DFT results

RPA@r2SCAN run on TlPtAsO6 [P312, no. 149] finished: formation energy = -1.0 eV/atom